DFT results

* hexagonal GaN, F–B defect pair (F$_{N}$–B$_{Ga}$), charge +2, Cs symmetry, local vibrational mode: the 7th highest of 9, in a phonon gap: DFT (r2SCAN) (remark: its lab check passed, but had no case like this) ¹¹B→¹⁰B isotope shift of the harmonic frequency for the defect's B atom 4.9 1/cm
* baddeleyite-type HfO$_{2}$, N–H defect pair (N$_{i}$–H$_{i}$), charge 0, C1 symmetry, local vibrational mode: the highest of 4, mainly a stretch of N-H: DFT (r2SCAN) H→D isotope shift of the defect's harmonic vibrational frequency -915.7 1/cm, harmonic isotopic frequency ratio ω_H/ω$_{D}$ (D substituted for the H atom of the defect) 1.369, Δω$_{harm}$ (¹⁴N → ¹⁵N at the defect N) -7.3 1/cm
* 4H-SiC in P63mc, P on C's site next to interstitial N, 4H polytype, charge 0, C1 symmetry, local vibrational mode: the highest of 2 found about its light atoms, an asymmetric C-N-Si stretch: DFT (r2SCAN) Δω$_{harm}$ (¹⁴N → ¹⁵N at the defect N) -28.1 1/cm, change in harmonic vibrational frequency when carbon-13 replaces one carbon-12 atom 1.43 Å from the defect's nitrogen -13.0 1/cm
* diamond cubic Si in Fd-3m, Se on Si's site next to interstitial H, charge +1, C3v symmetry, local vibrational mode: the highest of 2, mainly a stretch of Si-H: DFT (r2SCAN) H→D isotope shift of the defect's harmonic vibrational frequency -555.3 1/cm, harmonic isotopic frequency ratio ω_H/ω$_{D}$ (D substituted for the H atom of the defect) 1.394, ²⁸Si→³⁰Si isotope shift of the harmonic frequency for one Si atom 1.51 Å from the defect's H -1.9 1/cm
* α-quartz SiO$_{2}$, C–B defect pair (C$_{Si}$–B$_{Si}$), charge 0, C1 symmetry, local vibrational mode: the highest of 6, mainly a stretch of O-C: DFT (r2SCAN) (remark: its lab check passed, but had no case like this) harmonic isotopic shift Δν relative to ¹²C on ¹³C labeling of the defect's C atom -44.3 1/cm, ¹⁶O → ¹⁸O isotope shift of the harmonic frequency for an O atom 1.20 Å from the defect C atom -34.6 1/cm
* β-Si3N4 in P63/m, C on Si's site next to P on Si's site, charge -1, C1 symmetry, local vibrational mode: the 5th highest of 5, in a phonon gap: DFT (r2SCAN) (remark: its lab check passed, but had no case like this; may lie within the host's longitudinal optical band) harmonic isotopic shift Δν relative to ¹²C on ¹³C labeling of the defect's C atom -5.7 1/cm